Computed values

We ran r²SCAN on CaCr6Sn in R-3 and found that its density is 5.43 g/cm³, its energy above competing phases is 507 meV/atom, its cohesive energy is 2.96 eV/atom and its states at Fermi level is 0.53 per eV per atom.

When lanthanum ditelluride in P4/nmm (NM calculation) is calculated with r2SCAN+rVV10, the density is 6.86 g/cm³, the cohesive energy is 4.72 eV/atom and the states at Fermi level is 0.189 per eV per atom. Experimentally, LaTe2 (Fe2As structure, P4/nmm) has a density of 6.82 g/cm³.

When Ge1 Ir5 Mo4 in P21/c is calculated with r²SCAN, the formation energy is -0.27 eV per atom.

We ran r²SCAN on Ag1 Mo1 Si2 in C2/m and found that its formation energy is -0.11 eV per atom.

We ran r2SCAN+rVV10 on Bi5 Ni1 Rh4 in C2/c and found that its magnetic moment is 0.00 μB per atom.

When Ac4 Mn3 Ni1 O12 in R-3 is calculated with r2SCAN+U, the formation energy is -2.93 eV per atom.

When N2 Ti1 W1 in P41 is calculated with r²SCAN, the magnetic moment is 0.00 μB per atom.

We ran r²SCAN on BaAl2Ge in Amm2 and found that its formation energy is -0.41 eV per atom.

We ran r²SCAN on Co2 In1 Nb1 in Fm-3m and found that its formation energy is -0.13 eV per atom.

We ran r2SCAN+rVV10 on H2 I1 Li6 Sb1 in Fm-3m and found that its shear modulus is 29 GPa and its Young's modulus is 67 GPa.

We ran r²SCAN on rocksalt cadmium monosulfide in Fm-3m and found that its bulk modulus is 82 GPa. Measurements on CdS (wurtzite, P63mc) find a bulk modulus of 62.7 GPa.

When the (221) surface of LuCo4Ge2 in P42/mnm is calculated with r²SCAN, the surface energy is 1.66 J/m².

We ran r2SCAN+U on Mg1 Mn2 Mo1 O6 in Pna21 and found that its energy above competing phases is 29 meV/atom.

We ran r²SCAN on Co1 N4 Ta1 Zn3 in P1 and found that its volume is 12.8 Å³ per atom.

We ran r²SCAN on Al8 Fe4 La1 in P1 and found that its shear modulus is 78 GPa and its Young's modulus is 188 GPa.

We ran r2SCAN+rVV10 on B2 O1 S2 in P-3m1 (NM calculation) and found that its shear modulus is 42.2 GPa and its Young's modulus is 101 GPa.